DFT results

| Crystal | System | Functional | Remark | Result |
|---|---|---|---|---|
| methylated amorphous SiO2 with 2.8 Si-CH3/nm² and 1.4 OH/nm² (model of SiOCH) | reaction O-H* + Hf(MeCp)2Me(OMe) → O-Hf(MeCp)2(OMe)* + CH4 (Hf(MeCp)2Me(OMe) = methoxo(methyl)bis(methylcyclopentadienyl)hafnium), simulation cell cross-section 1.45 nm² | r2SCAN+rVV10 | one patch of a glass that a learned potential made; the slab may have a lower form | atoms-in-molecules (AIM) charge of the reacting H atom at the transition state 0.53 e; atoms-in-molecules (AIM) charge of the reacting Hf atom at the transition state 2.34 e; atoms-in-molecules (AIM) charge of the reacting C atom at the transition state -0.49 e |
| a-TiO2 (4.1 OH/nm²) | acetylacetone (enol) adsorbed, simulation cell cross-section 1.46 nm² | transition-state theory on ωB97M-V//r2SCAN+rVV10 | not checked against measurements; one patch of a glass that a learned potential made | Arrhenius parameter E_a of molecular desorption at 250 °C 1.14 eV; log10 of the rate coefficient for molecular desorption in s⁻¹ at 150 °C 4.9; log10 of the rate coefficient for molecular desorption in s⁻¹ at 250 °C 7.5; log10 of the rate coefficient for molecular desorption in s⁻¹ at 350 °C 9.3; log10 of the rate coefficient for molecular desorption in s⁻¹ at 450 °C 10.5 |
| amorphous Si3N4 with 4.3 NH2 and 4.3 NH per nm² | reaction N-H* + PCl3 → N-PCl2* + HCl, 1.16 nm² cell, gas at 10 Pa | transition-state theory on rev-vdW-DF2//r2SCAN+rVV10 | this method missed its lab check on sticking probabilities; its edge-sharing tetrahedra may be unusually reactive; one patch of a glass that a learned potential made; the adsorbed by-product has given its proton to another atom; the adsorbed molecule has a nearly broken bond; the slab has a lower form | log10 of the site-normalised net rate (s⁻¹) at 150 °C, parallel reactions not considered 4.3; log10 of the site-normalised net rate (s⁻¹) at 250 °C, parallel reactions not considered 4.0; log10 of the site-normalised net rate (s⁻¹) at 350 °C, parallel reactions not considered 3.5; log10 of the site-normalised net rate (s⁻¹) at 450 °C, parallel reactions not considered 3.0 |
| ZrO2 with the monoclinic P21/c structure and dual cation substitution by Al (3.12%) and Ta (3.12%) | fully relaxed Zr30AlTaO64 supercell, one special quasi-random structure | HSE06 | not checked against measurements | mean electronic dielectric constant 4.50 |